* CaNi2(PO4)2 [R-3]: r²SCAN+U separation of the two highest valence bands in the VBM spin channel 0.00 eV
* olivine-type Mn2SiS4: r²SCAN separation of the two highest valence bands in the VBM spin channel 0.29 eV
* Cr4 F11 O1 [P-1]: r²SCAN+U separation of the two highest valence bands in the VBM spin channel 0.01 eV, magnitude of the VBM offset between spin channels 2.03 eV
* Ra3IrO6 [C2/m]: r²SCAN separation of the two highest valence bands in the VBM spin channel 0.02 eV
* Al6 B8 Eu1 O24 Y1 [C2]: r²SCAN separation of the two highest valence bands in the VBM spin channel 0.00 eV, magnitude of the VBM offset between spin channels 0.04 eV
* K1 Mg1 Np1 Te3 [P21/m]: r²SCAN+rVV10 separation of the two highest valence bands in the VBM spin channel 0.02 eV
* Hg1 K2 Np3 O12 [C2/m]: r²SCAN separation of the two highest valence bands in the VBM spin channel 0.39 eV, magnitude of the VBM offset between spin channels 0.34 eV
* O10 Sr4 Tc3 [I4/mmm]: r²SCAN separation of the two highest valence bands in the VBM spin channel 0.04 eV
* Ba2 Cu1 O3 [Immm]: r²SCAN separation of the two highest valence bands in the VBM spin channel 0.81 eV
* Co1 Cs2 Li1 O4 [Fddd]: r²SCAN+U separation of the two highest valence bands in the VBM spin channel 0.00 eV
* Ba1 Br8 Co2 Cs1 [P-1]: r²SCAN+U+rVV10 separation of the two highest valence bands in the VBM spin channel 0.00 eV
* Co1 H6 K2 O6 [R-3]: r²SCAN+U separation of the two highest valence bands in the VBM spin channel 0.00 eV
* Cl4 Mn1 Pb1 [I41/amd]: r²SCAN+U+rVV10 separation of the two highest valence bands in the VBM spin channel 0.01 eV
* Br2 Eu1 H2 O2 Pb1 [Cm]: r²SCAN separation of the two highest valence bands in the VBM spin channel 0.00 eV
* Ag1 Cr1 Cs2 I6 [Fm-3m]: r²SCAN+U+rVV10 separation of the two highest valence bands in the VBM spin channel 0.00 eV
* CaLa3Co2O8 [Cm]: r²SCAN+U separation of the two highest valence bands in the VBM spin channel 0.27 eV